hybrid DFT (HSE06) run on In2AlP2Sb (Imm2), neutral In vacancy (next to 4 P), 30-atom cell finished: calculated widest gap in the density of states around EF = 0.828 eV, calculated energy of the lowest unoccupied state relative to the highest occupied state = 0.000 eV, largest on-site spin moment = 0.149 Bohr magnetons